Simulation summary

Mg2InSbN4 (Pmn21), Ge substituting for Sb, 1 in 4 | HSE06 (remark: doubtful: it includes the strain energy of another functional's geometry) | substitutional energy 0.78 eV